Calculated properties

At the SCAN level, neutral Si on the Mo site in MoSi$_2$ (No. 69) (under +0.75% of biaxial strain in the (110) plane, 27-atom cell) shows an electronic density of states near the Fermi level (within about 0.4 eV) of 0.246 states/eV per atom.
According to PBEsol, a LaNi$_2$Ge$_2$(100) slab (No. 139) (6.2 Å film) has an electronic density of states near the Fermi level (within about 0.2 eV) of 0.703 states/eV per atom.
According to LDA, the (11-20) surface of CdHg2S3 (P3m1) (4.2 Å film) has an EA of 4.44 eV.
At the MACE-MPA-0+D3(BJ) (machine-learned potential) level, Te on the As site in ordered In$_{0.5}$Al$_{0.5}$P$_{0.75}$As$_{0.25}$ (No. 6) (1 in 4) shows a substitution energy E$_{sub}$ of 0.30 eV.
At the r2SCAN+D3(BJ) level, a Li$_2$GaPTe(110) slab (No. 123) (10.1 Å film) (remark: doubtful) shows an electronic density of states near the Fermi level (within about 0.2 eV) of 0.251 states/eV per atom.
According to PBE0@PBE, a HfSiO$_4$(110) slab (No. 216) (5.8 Å film) has an EA of 3.66 eV.
According to LDA, a neutral N vacancy in Hf4C3N (Pm-3m) (32-atom cell, from the pure elements) (remark: doubtful: it includes the strain energy of another functional's geometry) has an energy of formation of 5.00 eV.
At the PBEsol level, neutral Cd on the Te site in ordered Cd$_{0.5}$Zn$_{0.5}$Se$_{0.5}$Te$_{0.25}$S$_{0.25}$ (No. 156) (32-atom cell) shows a calculated largest eigenvalue gap in the neighborhood of the Fermi level of 0.760 eV and a calculated energy gap between occupied and unoccupied states of 0.032 eV.